Simulation summary

When a bilayer of MoSiGeN4 (N-Ge-N-Mo-N-Si-N from the bottom) on MoSi2N4 with its upper layer shifted 5/6 of the cell's long diagonal from AbBcBbA AbBcBbA stacking (sites lettered from the bottom, anions in capitals, strained to a common lattice, AbBcBbA BcCaCcB is at 1/3) is calculated with r2SCAN+rVV10 (remark: not checked against measurements), the energy relative to AbBcBbA BcCaCcB stacking is 43.00 meV per unit cell, the interlayer gap Δz between the interfacial atomic planes is 3.198 Å and the potential step (top vacuum minus bottom vacuum) is 553.4 mV.